Computed values

| Crystal | Symmetry | Case | Method | Defect's formation energy in mid-gap, under the growth that favours it [eV] |
|---|---|---|---|---|
| TaVO5 | Pnma | H_i defect | the study of a defect (r²SCAN+rVV10, against HSE06's band edges, with one trapped carrier's self-interaction removed) | -0.45 |
| matlockite-type PbBrF | - | Bi_Pb defect | the study of a defect (r²SCAN+rVV10, against HSE06's band edges) | -0.29 |
| Mg2GeO4 | Fd-3m | N on O's site | the study of a defect (r²SCAN, against HSE06's band edges) | 3.15 |
| YAgTe2 | P3m1 | V_Ag defect | the study of a defect (r²SCAN, against HSE06's band edges) | -0.36 |